MgMnPt2 (space group Pmmm) was studied in LDA (VWN), where its density of states N(E) averaged over approximately E_F ± 0.4 eV equals 0.395 states/eV per atom and its maximum site-projected spin moment equals 3.793 μ_B. CaCdAg4S4 (space group C2/m) was studied in LDA, where its polycrystalline shear modulus in the Voigt-Reuss-Hill approximation equals 22.71 GPa, its isotropic Young's modulus in the Voigt–Reuss–Hill (VRH) scheme equals 62.87 GPa, its ν_H equals 0.384, its v_L (polycrystal) equals 4.392 km s⁻¹, its transverse elastic wave velocity in the polycrystal equals 1.903 km s⁻¹ and its Debye temperature Θ_D from the average sound velocity equals 240.4 K.